At the a collision-limit estimate on PBE0-D3(BJ) level, the gas-phase reaction BHBr2 → BHBr + Br (remark: not checked against measurements) shows a log10 of an upper bound on the high-pressure rate constant in s⁻¹ (200 °C) of -30.1, a log10 of an upper bound on the high-pressure rate constant in s⁻¹ (300 °C) of -21.9 and a log10 of an upper bound on the high-pressure rate constant in s⁻¹ (400 °C) of -16.2. At the a collision-limit estimate on ωB97M-V//PBE0-D3(BJ) level, the gas-phase reaction Ca(NEt2)2 → Ca(NEt2) + NEt2 (remark: not checked against measurements) shows a log10 of an upper bound on the high-pressure rate constant in s⁻¹ (200 °C) of -12.6, a log10 of an upper bound on the high-pressure rate constant in s⁻¹ (300 °C) of -7.0 and a log10 of an upper bound on the high-pressure rate constant in s⁻¹ (400 °C) of -3.1. According to a collision-limit estimate on PBE0-D3(BJ), the gas-phase reaction HfCl3(Me-amd) → HfCl2(Me-amd) + Cl (Me-amd: N,N'-dimethylacetamidinato) (remark: not checked against measurements) has a log10 of an upper bound on the high-pressure rate constant in s⁻¹ (200 °C) of -38.4, a log10 of an upper bound on the high-pressure rate constant in s⁻¹ (300 °C) of -28.9 and a log10 of an upper bound on the high-pressure rate constant in s⁻¹ (400 °C) of -22.2. At the a collision-limit estimate on r²SCAN-D4//PBE0-D3(BJ) level, the gas-phase reaction Hf(SiH3)Cl3 → Hf(SiH3)Cl2 + Cl (remark: not checked against measurements) shows a log10 of an upper bound on the high-pressure rate constant in s⁻¹ (200 °C) of -40.2, a log10 of an upper bound on the high-pressure rate constant in s⁻¹ (300 °C) of -30.1 and a log10 of an upper bound on the high-pressure rate constant in s⁻¹ (400 °C) of -23.0. At the a collision-limit estimate on ωB97M-V//PBE0-D3(BJ) level, the gas-phase reaction CoCp(C2H4)2 → CoCp(C2H4) + C2H4 (remark: not checked against measurements; unsure, as CCSD(T) disagrees; at the collision or kT/h limit) shows a log10 of an upper bound on the high-pressure rate constant in s⁻¹ (200 °C) of 13.0, a log10 of an upper bound on the high-pressure rate constant in s⁻¹ (300 °C) of 13.1 and a log10 of an upper bound on the high-pressure rate constant in s⁻¹ (400 °C) of 13.1. At the a collision-limit estimate on CCSD(T)//PBE0-D3(BJ) level, the gas-phase reaction GeMe(NH2)3 → GeMe(NH2)2 + NH2 (remark: not checked against measurements) shows a log10 of an upper bound on the high-pressure rate constant in s⁻¹ (200 °C) of -21.9, a log10 of an upper bound on the high-pressure rate constant in s⁻¹ (300 °C) of -14.8 and a log10 of an upper bound on the high-pressure rate constant in s⁻¹ (400 °C) of -9.8. According to a collision-limit estimate on ωB97M(2)//PBE0-D3(BJ), the gas-phase reaction SeH(NHMe) → SeH + NHMe (remark: not checked against measurements) has a log10 of an upper bound on the high-pressure rate constant in s⁻¹ (200 °C) of -7.1, a log10 of an upper bound on the high-pressure rate constant in s⁻¹ (300 °C) of -2.8 and a log10 of an upper bound on the high-pressure rate constant in s⁻¹ (400 °C) of 0.3. According to a collision-limit estimate on ωB97M(2)//PBE0-D3(BJ), the gas-phase reaction Ti(NMe2)2 → Ti(NMe2) + NMe2 (remark: not checked against measurements) has a log10 of an upper bound on the high-pressure rate constant in s⁻¹ (200 °C) of -19.6, a log10 of an upper bound on the high-pressure rate constant in s⁻¹ (300 °C) of -12.8 and a log10 of an upper bound on the high-pressure rate constant in s⁻¹ (400 °C) of -8.0. At the a collision-limit estimate on PBE0-D3(BJ) level, the gas-phase reaction WCl5(NiPr2) → WCl5 + NiPr2 (remark: not checked against measurements; spin-orbit coupling is treated only roughly) shows a log10 of an upper bound on the high-pressure rate constant in s⁻¹ (200 °C) of 2.3, a log10 of an upper bound on the high-pressure rate constant in s⁻¹ (300 °C) of 5.5 and a log10 of an upper bound on the high-pressure rate constant in s⁻¹ (400 °C) of 7.7. At the a collision-limit estimate on ωB97M(2)//PBE0-D3(BJ) level, the gas-phase reaction GaEt3(PMe3) → GaEt3 + PMe3 (remark: not checked against measurements) shows a log10 of an upper bound on the high-pressure rate constant in s⁻¹ (200 °C) of 10.1, a log10 of an upper bound on the high-pressure rate constant in s⁻¹ (300 °C) of 11.6 and a log10 of an upper bound on the high-pressure rate constant in s⁻¹ (400 °C) of 12.6. According to a collision-limit estimate on r²SCAN-D4//PBE0-D3(BJ), the gas-phase reaction BMe2(OSiMe3) → BMe2 + OSiMe3 (remark: not checked against measurements) has a log10 of an upper bound on the high-pressure rate constant in s⁻¹ (200 °C) of -45.1, a log10 of an upper bound on the high-pressure rate constant in s⁻¹ (300 °C) of -33.8 and a log10 of an upper bound on the high-pressure rate constant in s⁻¹ (400 °C) of -25.8. According to a collision-limit estimate on ωB97M(2)//PBE0-D3(BJ), the gas-phase reaction Mo(NH2)5 → Mo(NH2)4 + NH2 (remark: not checked against measurements) has a log10 of an upper bound on the high-pressure rate constant in s⁻¹ (200 °C) of -11.3, a log10 of an upper bound on the high-pressure rate constant in s⁻¹ (300 °C) of -6.4 and a log10 of an upper bound on the high-pressure rate constant in s⁻¹ (400 °C) of -3.1. According to a collision-limit estimate on r²SCAN-D4//PBE0-D3(BJ), the gas-phase reaction Hf(OH)2 → Hf(OH) + OH (remark: not checked against measurements; spin-orbit coupling is treated only roughly) has a log10 of an upper bound on the high-pressure rate constant in s⁻¹ (200 °C) of -43.0, a log10 of an upper bound on the high-pressure rate constant in s⁻¹ (300 °C) of -32.4 and a log10 of an upper bound on the high-pressure rate constant in s⁻¹ (400 °C) of -25.0. At the a collision-limit estimate on CCSD(T)//PBE0-D3(BJ) level, the gas-phase reaction MnCp(CO)2(SMe2) → MnCp(CO)(SMe2) + CO (remark: not checked against measurements) shows a log10 of an upper bound on the high-pressure rate constant in s⁻¹ (200 °C) of -2.0, a log10 of an upper bound on the high-pressure rate constant in s⁻¹ (300 °C) of 1.8 and a log10 of an upper bound on the high-pressure rate constant in s⁻¹ (400 °C) of 4.4. According to a collision-limit estimate on PBE0-D3(BJ), the gas-phase reaction MgMe2 → MgMe + Me (remark: not checked against measurements) has a log10 of an upper bound on the high-pressure rate constant in s⁻¹ (200 °C) of -10.6, a log10 of an upper bound on the high-pressure rate constant in s⁻¹ (300 °C) of -5.7 and a log10 of an upper bound on the high-pressure rate constant in s⁻¹ (400 °C) of -2.3. At the a collision-limit estimate on ωB97M(2)//PBE0-D3(BJ) level, the gas-phase reaction Cu(NEtMe) → Cu + NEtMe (remark: not checked against measurements) shows a log10 of an upper bound on the high-pressure rate constant in s⁻¹ (200 °C) of -5.9, a log10 of an upper bound on the high-pressure rate constant in s⁻¹ (300 °C) of -2.1 and a log10 of an upper bound on the high-pressure rate constant in s⁻¹ (400 °C) of 0.7. At the a collision-limit estimate on ωB97M-V//PBE0-D3(BJ) level, the gas-phase reaction Mo(vtms)(CO)5 → Mo(CO)5 + SiMe3(vinyl) (vtms: vinyltrimethylsilane) (remark: not checked against measurements) shows a log10 of an upper bound on the high-pressure rate constant in s⁻¹ (200 °C) of 6.0, a log10 of an upper bound on the high-pressure rate constant in s⁻¹ (300 °C) of 8.4 and a log10 of an upper bound on the high-pressure rate constant in s⁻¹ (400 °C) of 10.1. According to a collision-limit estimate on ωB97M(2)//PBE0-D3(BJ), the gas-phase reaction Cu(hfac)2(NCMe) → Cu(hfac)2 + MeCN (NCMe: acetonitrile, hfac: hexafluoroacetylacetonato) (remark: not checked against measurements) has a log10 of an upper bound on the high-pressure rate constant in s⁻¹ (200 °C) of 12.3. According to a collision-limit estimate on ωB97M(2)//PBE0-D3(BJ), the gas-phase reaction [Hf(SiH3)4]2 → 2 Hf(SiH3)4 (remark: not checked against measurements) has a log10 of an upper bound on the high-pressure rate constant in s⁻¹ (200 °C) of -31.2, a log10 of an upper bound on the high-pressure rate constant in s⁻¹ (300 °C) of -21.3 and a log10 of an upper bound on the high-pressure rate constant in s⁻¹ (400 °C) of -14.4. At the a collision-limit estimate on ωB97M(2)//PBE0-D3(BJ) level, the gas-phase reaction Sn(iPr)(NMe2)3 → Sn(iPr)(NMe2)2 + NMe2 (remark: not checked against measurements) shows a log10 of an upper bound on the high-pressure rate constant in s⁻¹ (200 °C) of -7.7, a log10 of an upper bound on the high-pressure rate constant in s⁻¹ (300 °C) of -2.8 and a log10 of an upper bound on the high-pressure rate constant in s⁻¹ (400 °C) of 0.7. At the a collision-limit estimate on r²SCAN-D4//PBE0-D3(BJ) level, the gas-phase reaction ZrI(NMe2)3 → Zr(NMe2)3 + I (remark: not checked against measurements) shows a log10 of an upper bound on the high-pressure rate constant in s⁻¹ (200 °C) of -25.3, a log10 of an upper bound on the high-pressure rate constant in s⁻¹ (300 °C) of -17.9 and a log10 of an upper bound on the high-pressure rate constant in s⁻¹ (400 °C) of -12.7. At the a collision-limit estimate on ωB97M-V//PBE0-D3(BJ) level, the gas-phase reaction Mo(EtCp)2H2 → Mo(EtCp)H2 + EtCp (remark: not checked against measurements; unsure, as CCSD(T) disagrees; a ground state's spin is unsure) shows a log10 of an upper bound on the high-pressure rate constant in s⁻¹ (200 °C) of -29.3, a log10 of an upper bound on the high-pressure rate constant in s⁻¹ (300 °C) of -20.0 and a log10 of an upper bound on the high-pressure rate constant in s⁻¹ (400 °C) of -13.5. At the a collision-limit estimate on PBE0-D3(BJ) level, the gas-phase reaction SiMe3(CH2SiMe3) → SiMe3 + CH2SiMe3 (remark: not checked against measurements) shows a log10 of an upper bound on the high-pressure rate constant in s⁻¹ (200 °C) of -20.2, a log10 of an upper bound on the high-pressure rate constant in s⁻¹ (300 °C) of -13.0 and a log10 of an upper bound on the high-pressure rate constant in s⁻¹ (400 °C) of -8.0. According to a collision-limit estimate on PBE0-D3(BJ), the gas-phase reaction ScCp2Cl → ScCp2 + Cl (remark: not checked against measurements) has a log10 of an upper bound on the high-pressure rate constant in s⁻¹ (200 °C) of -35.8, a log10 of an upper bound on the high-pressure rate constant in s⁻¹ (300 °C) of -26.6 and a log10 of an upper bound on the high-pressure rate constant in s⁻¹ (400 °C) of -20.2. At the a collision-limit estimate on r²SCAN-D4//PBE0-D3(BJ) level, the gas-phase reaction GaMe2(CF3) → GaMe2 + CF3 (remark: not checked against measurements) shows a log10 of an upper bound on the high-pressure rate constant in s⁻¹ (200 °C) of -14.7, a log10 of an upper bound on the high-pressure rate constant in s⁻¹ (300 °C) of -9.0 and a log10 of an upper bound on the high-pressure rate constant in s⁻¹ (400 °C) of -5.0. At the a collision-limit estimate on PBE0-D3(BJ) level, the gas-phase reaction Ti(SiCl3)Cl3 → TiCl3 + SiCl3 (remark: not checked against measurements) shows a log10 of an upper bound on the high-pressure rate constant in s⁻¹ (200 °C) of 1.6, a log10 of an upper bound on the high-pressure rate constant in s⁻¹ (300 °C) of 4.8 and a log10 of an upper bound on the high-pressure rate constant in s⁻¹ (400 °C) of 7.0. At the a collision-limit estimate on r²SCAN-D4//PBE0-D3(BJ) level, the gas-phase reaction [TaF5]2 → 2 TaF5 (remark: not checked against measurements) shows a log10 of an upper bound on the high-pressure rate constant in s⁻¹ (200 °C) of 7.5, a log10 of an upper bound on the high-pressure rate constant in s⁻¹ (300 °C) of 9.4 and a log10 of an upper bound on the high-pressure rate constant in s⁻¹ (400 °C) of 10.8. According to a collision-limit estimate on ωB97M-V//PBE0-D3(BJ), the gas-phase reaction CuCp(N2) → CuCp + N2 (remark: not checked against measurements; unsure, as CCSD(T) disagrees) has a log10 of an upper bound on the high-pressure rate constant in s⁻¹ (200 °C) of 7.4, a log10 of an upper bound on the high-pressure rate constant in s⁻¹ (300 °C) of 9.2 and a log10 of an upper bound on the high-pressure rate constant in s⁻¹ (400 °C) of 10.4. According to a collision-limit estimate on r²SCAN-D4//PBE0-D3(BJ), the gas-phase reaction GeH3Ph → GeH3 + Ph (remark: not checked against measurements) has a log10 of an upper bound on the high-pressure rate constant in s⁻¹ (200 °C) of -18.9, a log10 of an upper bound on the high-pressure rate constant in s⁻¹ (300 °C) of -12.5 and a log10 of an upper bound on the high-pressure rate constant in s⁻¹ (400 °C) of -8.0. According to a collision-limit estimate on ωB97M-V//PBE0-D3(BJ), the gas-phase reaction Al(NHMe)3 → Al(NHMe)2 + NHMe (remark: not checked against measurements) has a log10 of an upper bound on the high-pressure rate constant in s⁻¹ (200 °C) of -27.0, a log10 of an upper bound on the high-pressure rate constant in s⁻¹ (300 °C) of -18.9 and a log10 of an upper bound on the high-pressure rate constant in s⁻¹ (400 °C) of -13.2. At the a collision-limit estimate on PBE0-D3(BJ) level, the gas-phase reaction Ni(CO)3(NMe3) → Ni(CO)3 + NMe3 (remark: not checked against measurements) shows a log10 of an upper bound on the high-pressure rate constant in s⁻¹ (200 °C) of 11.2 and a log10 of an upper bound on the high-pressure rate constant in s⁻¹ (300 °C) of 12.5. According to a collision-limit estimate on PBE0-D3(BJ), the gas-phase reaction LaCp2Me → LaCp2 + Me (remark: not checked against measurements) has a log10 of an upper bound on the high-pressure rate constant in s⁻¹ (200 °C) of -11.4, a log10 of an upper bound on the high-pressure rate constant in s⁻¹ (300 °C) of -6.6 and a log10 of an upper bound on the high-pressure rate constant in s⁻¹ (400 °C) of -3.2.